| compound | space group | theory | mean atomic volume [Å³ per atom] |
|---|---|---|---|
| TaTiK2O6 | No. 225 | PBEsol | 12.3 |